{"compound": "In(TeO₃)F", "space_group": "P2₁/c", "method": "r2SCAN+rVV10 shifted to the HSE06 gap", "zero-frequency electronic refractive index": 1.94, "high-frequency dielectric constant": 3.74, "real refractive index (589 nm)": 1.98, "static electronic birefringence": 0.139, "Δn at 589 nm": 0.155, "Abbe no.": 30}